{"compound": "As dangling bond (backed by two Ga and one As) with added F near the interface of Al2O3 on As-terminated GaAs(001)", "system": "1.2 Å into the GaAs from interface 2, the lower As-terminated (001) face of GaAs against Al2O3", "method": "r2SCAN", "remark": "one site in one model; a metastable level in HSE06; a lower structure may be missing; the passivant doesn't stay bonded at the defect; the defect moves or rebonds away from this site; the same calculation in HSE06 missed its lab check", "transition level above valence band of GaAs (0/-1) [eV]": 0.38}